Calculated properties

[r2SCAN+rVV10] Sn(NMe2)4 adsorbed on Si(100)-(2×1), with one OH and one H on each dimer, and every OH on the same side of the row, coverage 0.85 per nm², reacted: split into SnC6H19N3 (with H from the surface, on Si) and C2H6N (on Si), 1 Sn-N bond opened (remark: not checked against measurements; other products may be lower): ΔE_ads, reactive, from the gas phase (exothermic < 0) = -1.59 eV
[HSE06-D3//r2SCAN+rVV10] AlCl3 on dehydrated amorphous SiO2 with strained, exposed Si and 1.4 free OH/nm², coverage 0.69 per nm², reacted: split into AlCl2 (on O) and Cl (on Si), 1 Al-Cl bond opened (remark: the same calculation in r2SCAN+rVV10 missed its lab check; one small patch, and a learned potential made the glass; counts from the monomer, though the vapour can be largely dimers; the surface is metastable, as it has a lower form; other products may be lower): ΔE_ads, reactive, from the gas phase (exothermic < 0) = -3.06 eV
[HSE06-D3//r2SCAN+rVV10] adsorption of SiH2Cl2 on bare hexagonal La2O3(0001), coverage 0.83 per nm², reacted: split into SiH2Cl (on La and O) and Cl (on La), 1 Si-Cl bond opened (remark: not checked against measurements; other products may be lower): ΔE_ads, reactive, from the gas phase (exothermic < 0) = -2.70 eV
[rev-vdW-DF2//r2SCAN+rVV10] Sn(NMe2)4 adsorbed on hydroxylated monoclinic HfO2(-111), with 2.3 terminal OH and 2.3 bridging OH per nm², coverage 0.76 per nm², reacted: SnC8H25N4 (with H from the surface, on Hf and O) (remark: not checked against measurements; other products may be lower): ΔE_ads, reactive, from the gas phase (exothermic < 0) = -2.23 eV
[RPBE-D3//r2SCAN+rVV10] adsorbed SiI4 on clean anatase-TiO2(101), coverage 0.86 per nm², reacted: split into SiI3 (on O and Ti) and I (on Ti), 1 I-Si bond opened (remark: not checked against measurements; other products may be lower): ΔE_ads, reactive, from the gas phase (exothermic < 0) = -1.53 eV
[RPBE] F2(ads) on clean Ru(0001), coverage 0.99 per nm², reacted: split into 2 × F (on Ru), 1 F-F bond opened (remark: the same calculation in r2SCAN+rVV10 missed its lab check): ΔE_ads, reactive, from the gas phase (exothermic < 0) = -5.59 eV
[rev-vdW-DF2] trifluoroacetylacetone (enol) adsorbed on bare TiN(100), coverage 0.86 per nm², reacted: split into C5H5O2F2 (on Ti) and F (on Ti), 1 C-F bond opened (remark: the same calculation in r2SCAN+rVV10 missed its lab check; other products may be lower): ΔE_ads, reactive, from the gas phase (exothermic < 0) = -3.55 eV
[r2SCAN+rVV10] SiMe2(NMe2)2 adsorbed on bare rutile SnO2(110), coverage 0.78 per nm², reacted: split into SiC4H12N (on O) and C2H6N (on Sn), 1 Si-N bond opened (remark: not checked against measurements; depends on the slab's thickness; other products may be lower): ΔE_ads, reactive, from the gas phase (exothermic < 0) = -2.78 eV
[HSE06-D3//r2SCAN+rVV10] AlMe2Cl adsorbed on bare β-Si3N4(0001), coverage 0.67 per nm², reacted: split into Al (on N), 2 × CH3 (on Si) and Cl (on Si), 2 Al-C and 1 Al-Cl bonds opened (remark: not checked against measurements; counts from the monomer, though the vapour can be largely dimers; the surface is metastable, as it has a lower form; other products may be lower): ΔE_ads, reactive, from the gas phase (exothermic < 0) = -7.60 eV
[ωB97M-V//r2SCAN+rVV10] HCl on the bare surface of amorphous Al2O3, coverage 0.90 per nm², reacted: split into Cl (on Al) and H (on O), 1 Cl-H bond opened (remark: not checked against measurements; one small patch, and a learned potential made the glass; other products may be lower): ΔE_ads, reactive, from the gas phase (exothermic < 0) = -2.34 eV
[ωB97M-V//r2SCAN+rVV10] Hf(NMe2)4 adsorbed on Si0.5Ge0.5(100), with OH on each dimer's Si and H on its Ge, on alternate sides of the row, coverage 0.82 per nm², reacted: HfC8H25N4 (with H from the surface, on O) (remark: not checked against measurements; one random arrangement of the alloy; other products may be lower): ΔE_ads, reactive, from the gas phase (exothermic < 0) = -2.61 eV
[r2SCAN+rVV10] SnCl4(ads) on clean Co(0001), coverage 1.19 per nm², reacted: split into Sn (on Co) and 4 × Cl (on Co), 4 Sn-Cl bonds opened (remark: this method missed its lab check): ΔE_ads, reactive, from the gas phase (exothermic < 0) = -5.74 eV
[rev-vdW-DF2//r2SCAN+rVV10] HBr adsorbed on a bare AlN(10-10) slab, coverage 1.08 per nm², reacted: split into Br (on Al) and H (on N), 1 Br-H bond opened (remark: not checked against measurements; other products may be lower): ΔE_ads, reactive, from the gas phase (exothermic < 0) = -3.25 eV
[RPBE-D3//r2SCAN+rVV10] SiHMe3 adsorbed on bare monoclinic ZrO2(-111), coverage 0.75 per nm², reacted: split into SiC3H9 (on O) and H (on Zr), 1 Si-H bond opened (remark: not checked against measurements; other products may be lower): ΔE_ads, reactive, from the gas phase (exothermic < 0) = -1.07 eV
[rev-vdW-DF2] tricarbonyl(2,3-dimethylbutadiene)ruthenium adsorbed on Mo(110), with half a layer of O in threefold hollows (2×1), coverage 0.89 per nm², reacted: split into RuC8H10O2 (on Mo and O) and CO (on Mo), 1 Ru-C bond opened (remark: not checked against measurements; other products may be lower): ΔE_ads, reactive, from the gas phase (exothermic < 0) = -1.60 eV
[r2SCAN+rVV10] H2Se/CoSi2(111) adsorption system, bare substrate with Si-Co-Si trilayer termination, coverage 0.91 per nm², reacted: split into SeH (on Co and Si) and H (on Co), 1 Se-H bond opened (remark: not checked against measurements; other products may be lower): ΔE_ads, reactive, from the gas phase (exothermic < 0) = -2.26 eV